Computed values

| Crystal | Symmetry | System | Functional | Remark | Result | observed |
|---|---|---|---|---|---|---|
| HfZrPt₂AlBi | I4̄, tetragonal | - | DFT (r2SCAN) | - | calculated lowest direct bandgap 1.049 eV | - |
| PbMgPF | P4/nmm, tetragonal | - | SCAN+rVV10 | - | E_f -1.17 eV atom⁻¹ | - |
| ordered In₀.₇₅Ga₀.₂₅Te₀.₂₅S₀.₇₅ | Pm, monoclinic | biaxial ε∥ = -0.5%, (001) plane | DFT-PBEsol | - | average volume per atom 24.2 Å³ per atom | - |
| SrTaNO₂ | Ima2, orthorhombic | - | LAK | - | calculated lowest direct bandgap 1.490 eV | SrTaNO2 (perovskite, I4/mcm): optical gap = 2.1 eV (powder, from absorption onset wavelength, diffuse reflectance) |
| Ca₃ZnTaNbO₉ | P3m1, trigonal | - | DFT-PBEsol | doubtful | hole eff. mass (directional harmonic avg.) 0.885 mₑ | - |
| Mn₆CAs₂ | P3̄1m, trigonal | at 10 GPa | hybrid DFT (HSE06) | doubtful | magnetic moment 2.49 μ_B/atom | - |
| Mg₃CdHfO₆ | R3m, rhombohedral | - | r²SCAN-L | - | density of states within about 0.4 eV of the Fermi energy 0.296 states/eV per atom | - |
| CuCoP₂O₇ | C2, monoclinic | at 4 GPa | r²SCAN0 | - | largest local spin magnetic moment μ_spin 2.773 μB | - |